Calculations on the (010) surface of VHf2NbC4 (C2/m) (7.9 Å film) with DFT (PBEsol) yield an electronic DOS in a window of about ±0.2 eV centered on the Fermi energy of 0.294 states/eV per atom.
With rev-vdW-DF2, we obtain for the (100) facet of tetragonal GaPd2LaGe (P4/nmm) (4.3 Å slab) a work function φ of 3.79 eV.
With r2SCAN meta-GGA, we obtain for orthorhombic Al3Au2PtZr2Hf (Amm2) a calculated energy gap of 0.00 eV.
Calculations on a neutral gold antisite on the silver site (Au_Ag) in tetragonal AgAu5Sb (P4/mmm) (28-atom supercell, elemental reference states) with PET-MAD-S 1.6 (machine-learned potential) yield a formation enthalpy of 0.13 eV.
Calculations on monoclinic TaZrHfS6 (Cm) with r2SCAN+D3(BJ) yield a lattice parameter a of 13.27 angstrom, a unit-cell edge length b of 3.533 angstrom, a unit-cell edge length c of 8.494 angstrom, a density ρ of 5.578 g/cm3, a mean nearest-neighbor separation of 2.494 angstrom and a cell angle beta (conventional cell) of 106.0 deg.
With DFT (PBEsol), we obtain for cubic InNi3 (Pm-3m) an electronic DOS in a window of about ±0.4 eV centered on the Fermi energy of 1.141 states/eV per atom, a spin polarization near the Fermi level of -27.87 % and a highest spin moment of any atom of 0.251 Bohr magnetons.
Calculations on a neutral zinc antisite on the mercury site (Zn_Hg) (next to 2 S and 2 Te) in monoclinic Zn2Hg2STe3 (Cm) (32-atom supercell, elemental reference states) with r2SCAN meta-GGA yield a formation enthalpy of -0.87 eV.
With HSE06 hybrid DFT, we obtain for the (010) facet of orthorhombic Ga2Co3Mn (Cmmm) (17.8 Å slab) (remark: doubtful: the cells may be in different spin or electronic states, so their differences needn't come from the stated change) an electronic DOS in a window of about ±0.2 eV centered on the Fermi energy of 0.273 states/eV per atom and a spin polarization near the Fermi level of 1.30 %.
Calculations on Mg2RhAl3 (P63/mmc) with PET-OMat-S (machine-learned potential) yield an enthalpy of formation of -0.44 eV per atom.
With HSE06 hybrid DFT, we obtain for the (11-20) facet of rhombohedral TiNiLa2O6 (R-3) (8.3 Å slab) (remark: not the ground state) a surface energy γ of 1.04 J m⁻².
With PET-MAD-S 1.6+D3(BJ) (machine-learned potential), we obtain for orthorhombic Ba4TeSeH4 (Cmmm) an enthalpy of formation of -1.30 eV per atom.
With BLYP, we obtain for the (010) facet of orthorhombic ordered Mg0.2Zn0.8O (Immm) (6.4 Å slab) (remark: doubtful: it includes the strain energy of another functional's geometry) a surface energy γ of 0.31 J m⁻².